Computed values

At the DFT (PBEsol) level, the band of the rock of CH3 bonded to Si (mixed with the wag of SiH2 bonded to C and Si; the higher in wavenumber of 2 such; 2 modes per cell) at the reacting site before the step SiH2CH3* → SiH* + CH4(g) (at two bonded surface atoms (Si-SiH2CH3 and Si-H)) on Si(110) with adsorbed H covering the rest of the surface (1.3 nm² cell) (remark: not checked against measurements) shows an absolute IR intensity A per cell (E-field perpendicular to the surface) of 91 km/mol.
At the r2SCAN+rVV10 level, the band of the O-H stretch of weakly hydrogen-bonded OH bonded to Hf and Si (one mode per cell) at the reacting site after the step O-HfCl3* + N2H4 → O-HfCl2(NHNH2)* + HCl (earlier: HfCl4 binds at O-H and loses Cl as HCl) on hydroxylated α-cristobalite SiO2(101) (single silanols, 4.9 OH/nm²) (1.6 nm² cell) (remark: not checked against measurements; the product may have lower forms) shows an absolute IR intensity A per cell (E-field perpendicular to the surface) of 4.8 km/mol.